Task: estimate the r²SCAN result for ordered MgSe0.5S0.5 (R-3m).
Answer: modulus of rigidity 52 GPa and Young's modulus 126 GPa

Task: estimate the HSE result for Ca6N2Te3 (R-3c).
Answer: theoretical minimum direct energy gap 2.85 eV

Task: estimate the r2SCAN, with faces that a learned potential relaxed and DFT didn't result for Sc4V2O9 (P-3c1).
Answer: nanoparticle formation energy ΔEf at a size of 5 nm, using slab models relaxed only with a machine-learned interatomic potential -3.255 eV/atom

Task: estimate the r²SCAN result for In4Ge2O8(OH)F3 (Pc).
Answer: formation energy from the elements -1.99 eV/atom

Task: estimate the r²SCAN result for Cu2ScO4(110) surface (C2/c) (remark: may be polar).
Answer: surface energy σ 1.44 J/m2

Task: estimate the r2SCAN+rVV10 result for KAgCO3 (Ibca).
Answer: net spin moment 0.00 μB per atom

Task: estimate the G0W0 from r2SCAN (with r2SCAN's spin-orbit coupling added) result for Ge3TeSe2 (P3m1).
Answer: theoretical lowest direct energy gap at the G0W0 level including spin–orbit interaction 0.78 eV and theoretical difference between the direct and fundamental band gaps (G0W0+SOC) 0.19 eV

Q: What does r²SCAN give for Ta2NbC3 (P-3m1)?
A: The mass density is 12.17 g/cc, the energy above the lowest-energy combination of other phases is 12 meV atom⁻¹, the energy of cohesion is 8.21 eV/atom and the density of states at the Fermi energy is 0.32 per eV per atom.

Task: estimate the r2SCAN+rVV10 result for SiBr2Cl2 (C2/c).
Answer: net spin moment 0.00 μB per atom

Task: estimate the r²SCAN result for ZrTi2O (P1) (spin polarisation off).
Answer: formation energy from the elements -1.47 eV/atom

Q: What does r2SCAN+rVV10 give for GeSiSe3(100) surface (P2_1/c)?
A: The IE (semilocal DFT) is 5.61 eV and the semilocal electron affinity χ = E_vac − EC is 3.78 eV.

Task: estimate the DD-r2SCANH with spin-orbit coupling result for stannite Cu2ZnSiTe4 (I-42m).
Answer: excess of the smallest direct bandgap over the fundamental bandgap at the DD-r2SCANH level 0.09 eV

Q: What does r²SCAN give for HoCuAl (P-62m)?
A: The mass density is 7.59 g/cc, the energy above the lowest-energy combination of other phases is -55 meV atom⁻¹ and the density of states at the Fermi energy is 0.59 per eV per atom.

Q: What does RPBE give for TiNb2C2(10-1) surface (C2/c)?
A: The adsorption energy of atomic oxygen at the GGA-RPBE level is -2.603 eV.

Q: What does GGA-PBEsol give for interstitial Rh in rhodarsenide (Rh2As)?
A: The binding energy for single-Rh insertion is -3.19 eV, the lattice volume expansion due to a single rhodium interstitial is 29.1 Å^3 and the change in the cell's net magnetic moment due to a single rhodium interstitial is 0.00 μ_B.

Q: What does r2SCAN+rVV10 give for La3BiTe2 (Cmmm)?
A: The net spin moment is 0.00 μB per atom.